{"compound": "Cd2Fe3Si", "space_group": "R-3m", "system": "+2.4% biaxial strain in the (0001) plane", "method": "PBEsol", "remark": "without LO-TO splitting", "highest Γ-point phonon frequency [cm^-1]": 413}
{"compound": "indium aluminum antimonide InAl₃Sb₄", "space_group": "P-43m", "system": "at 2 GPa", "method": "PBEsol", "remark": "without LO-TO splitting", "highest Γ-point phonon frequency [cm^-1]": 333}
{"compound": "SrGeF", "space_group": "R-3m", "method": "PET-MAD-S 1.6 (machine-learned potential)", "remark": "without LO-TO splitting", "highest Γ-point phonon frequency [cm^-1]": 285}
{"compound": "Ni-Hf compound NiHf", "space_group": "P2₁/m", "method": "PBEsol", "remark": "without LO-TO splitting", "highest Γ-point phonon frequency [cm^-1]": 229}
{"compound": "hafnium sulfide Hf₂S", "space_group": "P6₃/mmc", "system": "-1.5% biaxial strain in the (0001) plane", "method": "PBEsol", "remark": "without LO-TO splitting", "highest Γ-point phonon frequency [cm^-1]": 327}
{"compound": "copper indium gallium telluride Cu₂InGaTe₄", "space_group": "I-42m", "method": "PET-MAD-S 1.6 (machine-learned potential)", "remark": "without LO-TO splitting", "highest Γ-point phonon frequency [cm^-1]": 211}
{"compound": "Cu₂InAlOSe₃", "space_group": "P1", "method": "r²SCAN", "remark": "without LO-TO splitting", "highest Γ-point phonon frequency [cm^-1]": 670}
{"compound": "La-Co-Rh-Ni compound La₂CoRh₂Ni", "space_group": "C2/m", "system": "+1.6% uniaxial strain along [010]", "method": "r²SCAN", "remark": "without LO-TO splitting", "highest Γ-point phonon frequency [cm^-1]": 234}